r²SCAN run on zinc-blende ZnO finished: total magnetic moment per atom = 0.00 μB/atom; vs experimental value: ZnO (P63mc): saturation moment per atom 0.0045 μB (298 K, defect-induced, 480 nm sputtered oxygen-tuned film; thicker films diamagnetic, SQUID magnetometry)
r²SCAN run on Cu2PtRuO5 in P2/m, No. 10 finished: total magnetic moment per atom = 0.06 μB/atom
r2SCAN+U+rVV10 run on Bi2NiO5 in P21/c, No. 14 (remark: the magnetic order is undecided) finished: total magnetic moment per atom = 0.25 μB/atom
r²SCAN run on Pr4Mn8GeSi3C4 in P4mm (remark: 4f moments left out) finished: total magnetic moment per atom = 0.00 μB/atom
r²SCAN run on Sm4EuNi3C in Cmcm (remark: 4f moments left out; the magnetic order is undecided) finished: total magnetic moment per atom = 0.85 μB/atom
r²SCAN run on BaMn2N2 in Immm finished: total magnetic moment per atom = 0.00 μB/atom
r²SCAN run on MgGa2GeO6 in Imma, No. 74 finished: total magnetic moment per atom = 0.00 μB/atom
r²SCAN run on SrCrCoPdP3 in Pnma finished: total magnetic moment per atom = 0.00 μB/atom
r²SCAN run on LiCaSeI in P63mc, No. 186 finished: total magnetic moment per atom = 0.00 μB/atom
r²SCAN run on Ba3P2F4 in P2/c, No. 13 finished: total magnetic moment per atom = 0.00 μB/atom
r²SCAN run on FeInZr2AsO5 in P21/c, No. 14 finished: total magnetic moment per atom = 0.00 μB/atom
r2SCAN+rVV10 run on PtWCl6 in Pmmm, No. 47 finished: total magnetic moment per atom = 0.00 μB/atom
r²SCAN run on GaN (gallium nitride) in P42/mnm, No. 136 finished: total magnetic moment per atom = 0.00 μB/atom
r²SCAN run on YAl4N5 in Pca21, No. 29 finished: total magnetic moment per atom = 0.00 μB/atom
r2SCAN+rVV10 run on Cd3SnP2S2 in P4/mmm, No. 123 finished: total magnetic moment per atom = 0.00 μB/atom
r²SCAN run on monoclinic scandium oxyfluoride finished: total magnetic moment per atom = 0.00 μB/atom